Simulation summary

compound	case	theory	remark	result
amorphous HfO2 with 6.7 OH per 100 Å² of surface	reaction [C4H9S]* + InMe3 → Me* + [C4H9S]InMe2 (InMe3 = trimethylindium) at a full inhibitor layer of butanethiol (bound by BuSH + OH* → C4H9S* + H2O; 3.3 per nm²), less one molecule per cell,, 1.19 nm² supercell	r2SCAN+rVV10	not checked against measurements; one patch of a glass that a learned potential made	ΔE, separated reactants → separated products 1.76 eV
model Ru native oxide: disordered RuO2 overlayer on Ru(0001), 3.8 OH per nm²	reaction RuCpEt(CO)2 → C9H9O2Ru* + H* (by C-H scission; RuCpEt(CO)2 = dicarbonyl(cyclopentadienyl)(ethyl)ruthenium), 1.57 nm² supercell	optB88-vdW//r2SCAN+rVV10	not checked against measurements; its electronic state is in doubt; one patch of a glass that a learned potential made	ΔE_rxn (separated reactants → adsorbed products) -1.70 eV
bare (100) face of TiN	reaction Hf(OtBu)4 → Hf(OtBu)3* + OtBu* (Hf(OtBu)4 = tetrakis(tert-butoxo)hafnium), 1.78 nm² supercell	RPBE//r2SCAN+rVV10	not checked against measurements	ΔE_rxn (separated reactants → adsorbed products) 1.91 eV
amorphous SiO2 with 4.1 OH per 100 Å² of surface	reaction O-H* + CCTBA → O-Co2(CO)6(C6H10·H)* (CCTBA = dicobalt hexacarbonyl tert-butylacetylene) at a full inhibitor layer of (dimethylamino)trimethylsilane (bound by SiMe3(NMe2) + H* → SiC3H9* + C2H7N; 2.8 per nm²), less one molecule per cell,, 1.45 nm² supercell	rev-vdW-DF2//r2SCAN+rVV10	not checked against measurements; one patch of a glass that a learned potential made; the slab has a lower form	ΔE_rxn (separated reactants → adsorbed products) 1.27 eV
amorphous MoO3 with an OH density of 4.1 nm⁻², as a model of native Mo oxide	reaction O-H* + MoO2Cl2 → O-MoO2Cl* + HCl at a full inhibitor layer of bis(dimethylamino)dimethylsilane (bound by SiMe2(NMe2)2 + H* → SiC4H12N* + C2H7N; 2.0 per nm²), 1.46 nm² supercell	rev-vdW-DF2//r2SCAN+rVV10	not checked against measurements; one patch of a glass that a learned potential made	ΔE_rxn (separated reactants → adsorbed products) -0.15 eV; ΔE, separated reactants → separated products 0.13 eV
W(110) (clean surface)	reaction HfCl4 → HfCl3* + Cl* at a full inhibitor layer of (3-aminopropyl)triethoxysilane (bound by APTES → SiC7H18NO2* + C2H5O*; 1.3 per nm²), 1.48 nm² supercell	rev-vdW-DF2//r2SCAN+rVV10	not checked against measurements; the inhibitors move aside, over an unknown barrier; the reference layer relaxed to a lower form	ΔE_rxn (separated reactants → adsorbed products) -1.24 eV
OH-terminated hexagonal La2O3(0001) at a coverage of 10.0 OH nm⁻²	reaction Ru(dmbd)(CO)3 → RuC9H10O3* (in which the surface's O-H bond parts; Ru(dmbd)(CO)3 = tricarbonyl(2,3-dimethylbutadiene)ruthenium), 1.20 nm² supercell	optB88-vdW//r2SCAN+rVV10	not checked against measurements; the slab has a lower form; the surface has many forms, and lower ones may exist	ΔE_rxn (separated reactants → adsorbed products) -1.20 eV
bare Mo(110)	reaction [C6H12BO2]* + MoO2Cl2 → Cl* + [C6H12BO2]MoO2Cl* at a full inhibitor layer of pinacolborane (bound by HBpin → BC6H12O2* + ½ H2; 2.6 per nm²), 1.54 nm² cell	optB88-vdW//r2SCAN+rVV10	not checked against measurements	ΔE_rxn (separated reactants → adsorbed products) -3.58 eV
amorphous WO3 with 4.1 OH per nm² (a model of tungsten's native oxide)	reaction O-H* + Mo(cht)(CO)3 → O-Mo(CO)3(cht·H)* (Mo(cht)(CO)3 = tricarbonyl(cycloheptatriene)molybdenum), 1.46 nm² cell	r2SCAN+rVV10	not checked against measurements; one patch of a glass that a learned potential made	E(adsorbed products) − E(separated reactants), with the surface annealed -1.28 eV
dimerized Si(100)-(2×1) surface saturated with one Cl atom per dimer atom	reaction Cl* + Hf(NEtMe)4 → NEtMe* + HfCl(NEtMe)3 (Hf(NEtMe)4 = tetrakis(ethylmethylamido)hafnium), 1.18 nm² supercell	HSE06-D3(BJ)//r2SCAN+rVV10	not checked against measurements; the gaseous product is hardly bound there	ΔE_rxn (separated reactants → adsorbed products) 0.16 eV
wurtzite CoO(0001) with 5.7 bridging OH per nm² (a model of cobalt's native oxide)	reaction [C4H9O3P]* + MoCl5 → Cl* + [C4H9O3P]MoCl4* at a full inhibitor layer of butylphosphonic acid (bound by BuPO3H2 → PC4H10O3* + H*; 2.8 per nm²), less one molecule per cell,, 1.40 nm² cell	r2SCAN+rVV10	not checked against measurements; an electron may have moved between the precursor and the surface; in the adsorbed product the ligand only bridges to the surface; the reference layer relaxed to a lower form	ΔE_rxn (separated reactants → adsorbed products) -2.29 eV
bare Cu(111)	reaction [C7H7N]H* + Ru(EtCp)2 → [C7H7N]Ru(EtCp)* + EtCpH (Ru(EtCp)2 = bis(ethylcyclopentadienyl)ruthenium) at a full inhibitor layer of p-toluidine (bound by toluidine → C7H8N* + ½ H2; 4.0 per nm²), less one molecule per cell,, 1.48 nm² cell	r2SCAN+rVV10	not checked against measurements; a spectator ligand has slipped on or left its metal	ΔE_rxn (separated reactants → adsorbed products) 1.29 eV
amorphous Si3N4 slab terminated by F (4.3 per nm²) and NH (4.3 per nm²)	reaction Hf(MeCp)2Me(OMe) → Hf(MeCp)2(OMe)* + Me* (opening one of the surface's Si-N bonds; Hf(MeCp)2Me(OMe) = methoxo(methyl)bis(methylcyclopentadienyl)hafnium), 1.16 nm² supercell	r2SCAN+rVV10	not checked against measurements; its edge-sharing tetrahedra may be unusually reactive; one patch of a glass that a learned potential made; the slab has a lower form	ΔE_rxn (separated reactants → adsorbed products) -1.24 eV
bare Ru(0001)	reaction HfCp2Me2 → C12H15Hf* + H* (by C-H scission; HfCp2Me2 = bis(cyclopentadienyl)dimethylhafnium) at a full inhibitor layer of (dimethylamino)trimethylsilane (bound by SiMe3(NMe2) → SiC5H14N* + ½ H2; 1.9 per nm²), less one molecule per cell,, 1.57 nm² cell	r2SCAN+rVV10	not checked against measurements; no path to this product was searched; the inhibitors move aside, over an unknown barrier	ΔE_rxn (separated reactants → adsorbed products) -2.60 eV
dimerized Ge(100)-(2×1) surface saturated with one H atom per dimer atom	reaction Ge-H* + AsH3 → Ge-AsH2* + H2, 1.28 nm² supercell	rev-vdW-DF2//r2SCAN+rVV10	not checked against measurements	ΔE_rxn (separated reactants → adsorbed products) -0.58 eV; ΔE, separated reactants → separated products -0.56 eV; ΔE_des (gaseous product) 0.02 eV
bare c-TaN(100) (distorted)	reaction SiMe3(NMe2) → SiMe3* + NMe2* (SiMe3(NMe2) = (dimethylamino)trimethylsilane), 1.54 nm² supercell	r2SCAN+rVV10	not checked against measurements; a structure isn't fully relaxed; the ideal slab's distortion is peculiar to this cell	ΔE_rxn (separated reactants → adsorbed products) -1.56 eV